First-principles data

When the reaction Pt(cyclo[CCHCHCHCH])(CH3)3* → Pt(CH3)3* + cyclo[CCHCHCHCH]* on Pt(111) is calculated with rev-vdW-DF2 (remark: the saddle has no imaginary mode on a rigid slab), the length of the breaking Pt-C bond in the transition state is 2.79 Å, the transition-state net Bader charge of the adsorbate is 0.22 e and the zero-point vibrational energy correction to the forward reaction barrier is -0.01 eV.